Calculated properties

Task: estimate the r²SCAN+U result for FeH2O4V in Pm, monoclinic.
Answer: V/N 8.3 A^3/atom

Task: estimate the r²SCAN+U result for F5Mn2 in P-1, triclinic.
Answer: V/N 13.3 A^3/atom

Q: What does r²SCAN+U+rVV10 give for CuO3V in R3c, rhombohedral?
A: The V/N is 9.9 A^3/atom.

Q: What does HSE06+D3 give for BiS5Sb2 in C2/m, monoclinic?
A: The V/N is 23.3 A^3/atom.

Task: estimate the r2SCAN result for Pb7C2 in Pmma.
Answer: V/N 27.9 A^3/atom

Q: What does r2SCAN give for MnAlO3(OH) in Pm?
A: The V/N is 8.0 A^3/atom.

Q: What does r2SCAN give for K3O3Ru in P4_2/mnm, tetragonal?
A: The V/N is 19.8 A^3/atom.

Q: What does r2SCAN give for ordered V3Sb0.5P0.5 in P4_222, tetragonal?
A: The V/N is 14.3 A^3/atom.

Task: estimate the r2SCAN result for Rh3Sn in I4/mmm, tetragonal.
Answer: V/N 15.1 A^3/atom

Task: estimate the r²SCAN+rVV10 result for F8IY in P2_1, monoclinic.
Answer: V/N 15.8 A^3/atom

Task: estimate the r²SCAN+rVV10 result for Cr2OSe4Si in C2/m, monoclinic.
Answer: V/N 20.9 A^3/atom

Q: What does r²SCAN+U give for Fr4MnCl6 in R-3c?
A: The V/N is 37.9 A^3/atom.